Calculated properties

Formula  Case  Theory  Remark  Result
gas-phase reaction AlBr3(OMe2) → AlBr3 + Me2O  -  ωB97M-V//PBE0-D3(BJ)  this method missed its lab check  BDE at 298 K 131.5 kJ/mol; Gibbs energy change on reaction at 298 K and 1 bar 85 kJ/mol; Gibbs energy change on reaction at 500 K and 1 bar 52 kJ/mol; Gibbs energy change on reaction at 700 K and 1 bar 20 kJ/mol
gas-phase reaction GeMe → Ge + Me  -  PBE0-D3(BJ)  -  BDE at 298 K 250.7 kJ/mol; ΔrS(298 K, 1 bar) 107 J/(mol K)
gas-phase reaction IrCp(CO)(N2) → IrCp(N2) + CO  -  CCSD(T)//PBE0-D3(BJ)  not checked against measurements  BDE at 298 K 267.9 kJ/mol
gas-phase reaction SiCl3(Me-amd) → SiCl2(Me-amd) + Cl  Me-amd: N,N'-dimethylacetamidinato  r²SCAN-D4//PBE0-D3(BJ)  -  BDE at 298 K 435.5 kJ/mol